Calculated properties

As2Te2S (space group R-3m) was studied in r²SCAN+rVV10, where its net magnetization equals 0.00 μB per atom.
ordered PbSe0.25S0.75(12-38) (space group R-3m) was studied in r2SCAN, where its surface energy γ equals 0.27 J/m².
Ti4GaC2 (space group R-3m) was studied in r2SCAN, where its mean atomic volume equals 13.4 Å³ per atom.
BaCoSbH2 (space group P63/mmc) was studied in r2SCAN, where its maximum atomic magnetic moment μ_max equals 0.61 Bohr magnetons, its magnetic polarization J equals 0.00 T, its magnitude of the spin polarization at the Fermi level equals 0.00 % and its energy gain of the FM state over the most stable alternative spin configuration equals -42 meV per magnetic atom.
Within DD-r²SCANH with spin-orbit coupling, TlPt2S3 (space group P-3m1) is found to have a minimum direct energy gap less the fundamental gap with the dielectric-dependent hybrid DD-r²SCANH of 0.02 eV.
Within r2SCAN, Li3AgCl4 (space group Pmn21) is found to have a formation energy from the elements of -1.70 eV atom⁻¹.
CuFeO3 (space group R-3) was studied in DFT (r²SCAN), where its r2SCAN mean-field band gap underlying one-shot GW equals 0.43 eV.
CaIr3Si2(130) (space group Imma) was studied in r2SCAN, where its surface energy γ equals 1.94 J/m².